Calculated properties

Mn2Ge [P63/mmc] by r²SCAN → shear modulus 45 GPa, Young's modulus 115 GPa
F2 Mg1 [Cmce] by r²SCAN → density 2.84 g/cm³, energy above competing phases 130 meV/atom, cohesive energy 4.86 eV/atom; vs experiment: F2 Mg1 (P42/mnm): cohesive energy 4.91 eV per atom (heats of formation); F2 Mg1 (sellaite, P42/mnm): density 3.18 g/cm³
As4 Ba2 Cd1 Fe3 [P4/nmm], double counting: fixed, bands: r2scan, kelvin: 600 by r2SCAN+DMFT at 600 K with a fixed double counting, paramagnetic → paramagnet's gap by DMFT 0.0 eV, paramagnet's largest lasting local moment along one axis by DMFT 1.51 μB, largest instantaneous local moment along one axis by DMFT 2.30 μB
As2 Se3 V3 [P2$_1$/m] by r2SCAN+rVV10 → energy of formation -0.77 eV/atom
As1 K1 Tc1 [P4/nmm] by r²SCAN → energy of formation -0.34 eV/atom
LaMnF6 [C2/c] by HSE06 → computed band gap 4.52 eV
In2 Si1 Te5 [P$\bar{1}$] by r2SCAN+rVV10 → energy of formation -0.28 eV/atom
Ga1 Ir3 U2 [Pbcm] by r²SCAN → energy of formation -0.75 eV/atom
Hf1 N4 Zn4 [I2$_1$3] by r²SCAN → volume 12.5 Å³/atom
LaGeP2 [C2/m] by r2SCAN+rVV10 → net moment 0.00 μB/atom
Si1 Ti2 Zr1 [Cmcm] by r²SCAN → volume 17.6 Å³/atom
Au1 Ca1 [Cmcm] by r²SCAN → net moment 0.00 μB/atom
Ag1 Ge1 Te2 [C2/m] by r2SCAN+rVV10 → density 6.18 g/cm³, cohesive energy 3.14 eV/atom, states at Fermi level 0.128 per eV per atom
Nb2 Se3 [P6$_3$22] by r²SCAN → largest atomic moment 1.21 μB, magnetisation 0.00 T, lead of parallel spins over the best other order -14 meV per magnetic atom
B16 Ba3 O8 [C2] by r²SCAN → energy of formation -1.65 eV/atom
wurtzite BeTe [P6$_3$mc] by diffusion Monte Carlo on cohesion (with LDA's fixed nodes, against r2SCAN) → correction by diffusion Monte Carlo to the cohesive energy -0.09 eV per atom